Simulation summary

formula & symmetry & system & functional & remark & energy of cleavage [J/m^2] \\
\hline
MoWS$_4$ & Cm & 2D slab, 1 layer & PBE+D3(BJ) & - & 0.54 \\
Sn$_4$HfS$_{10}$ & C2/m & 2D slab, 2 layers & MACE-MPA-0+D3(BJ) (machine-learned potential) & - & 0.37 \\
Sb$_4$Se$_3$Te$_3$ & C2/m & 2D slab, 2 layers & PBE+D3(BJ) & - & 0.44 \\
monoclinic InSe & C2/m & sheet, 2 layers & PET-OMAD-S+D3(BJ) (machine-learned potential) & - & 0.85 \\
Sb$_2$SeTe$_2$ & Pm & 2D slab, 2 layers & PBE+D3(BJ) & - & 0.43 \\
Ti$_2$N$_2$ClBr & Pmm2 & 2D slab, 3 layers & PBE+D3(BJ) & - & 0.30 \\
SnCuO$_2$ & P4mm & 2D slab, 1 layer & LDA & doubtful & 0.27 \\
2H-tungsten ditelluride & - & 2D slab, 1 layer & PBE+rVV10L & - & 0.34 \\